Computed values

At the PBEsol level, Al3CuS3Te2 (space group P-62m) shows an electronic density of states near the Fermi level (within about 0.2 eV) of 0.250 states/eV per atom.